Simulation summary

r²SCAN predicts that trigonal LaInTeO6 in P-31c has a static relative permittivity of 14.1. r²SCAN predicts that trigonal Y2AlF9 in P-3m1 has a static relative permittivity of 5.9. r²SCAN gives trigonal YTiSbO6 in P312 a static relative permittivity of 20.0. r2SCAN+U and HSE06 predicts that rhombohedral CaNi(CO3)2 in R-3 has a static relative permittivity of 7.5. PBEsol+U gives orthorhombic MgZnRhO4 in Imma a static relative permittivity of 13.2. r²SCAN gives Li2S in Pnma a static relative permittivity of 13.9. r2SCAN+U and HSE06 predicts that monoclinic NaFe(SO4)F·2H2O in P2_1/m has a static relative permittivity of 7.6. r²SCAN predicts that monoclinic GaVO4 (gallium vanadate) in C2/m has a static relative permittivity of 36.9. r²SCAN gives hexagonal Nd3WO6(BO3) in P6_3 a static relative permittivity of 14.6. r²SCAN predicts that half-Heusler HfCoSb in F-43m has a static relative permittivity of 24.3. r²SCAN gives tetragonal Ag2MgTiS4 in I-4 a static relative permittivity of 9.7. r2SCAN and r2SCAN+rVV10 predicts that ZnIn2TeSe3 in P1 has a static relative permittivity of 10.7. r2SCAN and HSE06 predicts that Gd3SbO7 in Cmcm has a static relative permittivity of 27.8. r²SCAN predicts that La(SeO4)F in C2/m has a static relative permittivity of 8.0. r²SCAN gives tetragonal Sr3AlO4F in I4/mcm a static relative permittivity of 17.1. r²SCAN gives indium β-alumina (InAl11O17) a static relative permittivity of 14.5. r²SCAN gives monoclinic Cd2UO5 in C2/c a static relative permittivity of 14.4. r²SCAN gives cubic CaTiF6 (calcium hexafluorotitanate) in Fm-3m (remark: has imaginary modes) a static relative permittivity of 5.9. r²SCAN gives trigonal SnGeSiO6 in P312 a static relative permittivity of 11.5. r2SCAN+U and HSE06 gives monoclinic SrCrF5 in C2/c a static relative permittivity of 5.3. r2SCAN and r2SCAN+rVV10 predicts that monoclinic Ba3S4I2 in C2/c has a static relative permittivity of 8.8. r²SCAN gives BaHfN2 in P4/nmm a static relative permittivity of 27.7. r2SCAN and r2SCAN+rVV10 gives monoclinic AgCdInS3 in Cm a static relative permittivity of 9.6. r²SCAN predicts that TaSbO5 in C2/c has a static relative permittivity of 21.7.